First-principles data

With DFT-PBEsol, we obtain for ZrVC2 [P4/mmm] a D_calc of 6.375 g cm⁻³, a mean NN distance of 2.188 Å, a cell length a of 3.145 Å, a length of lattice vector c of 4.377 Å and a V-site bond length averaged over the 6 nearest neighbours of 2.212 Å.
With DFT-PBEsol, we obtain for Hf2Si3N5 [I4/mmm] a D_calc of 8.341 g cm⁻³, a mean NN distance of 1.893 Å, a cell length a of 2.918 Å, a length of lattice vector c of 23.90 Å and a Si-site bond length averaged over the 6 nearest neighbours of 2.020 Å.